With r2SCAN meta-GGA, we obtain for ZrCoCu2 (Fmmm) a mean atomic volume of 13.4 A^3/atom.